Computed values

Compound, Symmetry, Method, Result
Cs3TlU2Te6, C2/m, r2SCAN+rVV10, states at the Fermi level per eV per atom of its element (Tl 6s) 0.007; states at the Fermi level per eV per atom of its element (Tl 6p) 0.002; states at the Fermi level per eV per atom of its element (U 6d) 0.064; states at the Fermi level per eV per atom of its element (U 5f) 0.86; states at the Fermi level per eV per atom of its element (Te 5s) 0.003; states at the Fermi level per eV per atom of its element (Te 5p) 0.050
LaNi3Ge2, No. 194, DFT-r2SCAN, states at the Fermi level per eV per atom of its element (La 5d) 0.67; states at the Fermi level per eV per atom of its element (La 4f) 0.081; states at the Fermi level per eV per atom of its element (Ni 3d) 0.61; states at the Fermi level per eV per atom of its element (Ge 4s) 0.034; states at the Fermi level per eV per atom of its element (Ge 4p) 0.30
ordered Hf1.5Zr0.5Rh, No. 99, DFT-r2SCAN, states at the Fermi level per eV per atom of its element (Hf 5d) 0.55; states at the Fermi level per eV per atom of its element (Zr 4d) 0.60; states at the Fermi level per eV per atom of its element (Rh 4d) 0.59
SrAu3Al3, No. 11, DFT-r2SCAN, states at the Fermi level per eV per atom of its element (Sr 4d) 0.43; states at the Fermi level per eV per atom of its element (Au 5d) 0.077; states at the Fermi level per eV per atom of its element (Al 3p) 0.42
ScZn2Ga, Cmcm, DFT-r2SCAN, states at the Fermi level per eV per atom of its element (Sc 3d) 1.05; states at the Fermi level per eV per atom of its element (Zn 3d) 0.012; states at the Fermi level per eV per atom of its element (Ga 4s) 0.014; states at the Fermi level per eV per atom of its element (Ga 4p) 0.27
Ca7Sn6, No. 62, DFT-r2SCAN, states at the Fermi level per eV per atom of its element (Ca 3d) 0.35; states at the Fermi level per eV per atom of its element (Sn 5s) 0.011; states at the Fermi level per eV per atom of its element (Sn 5p) 0.61
SrPtP, No. 198, DFT-r2SCAN, states at the Fermi level per eV per atom of its element (Sr 4d) 0.20; states at the Fermi level per eV per atom of its element (Pt 5d) 0.18; states at the Fermi level per eV per atom of its element (P 3p) 0.21
NiPtGe2, No. 11, DFT-r2SCAN, states at the Fermi level per eV per atom of its element (Ni 3d) 0.57; states at the Fermi level per eV per atom of its element (Pt 5d) 0.21; states at the Fermi level per eV per atom of its element (Ge 4s) 0.083; states at the Fermi level per eV per atom of its element (Ge 4p) 0.25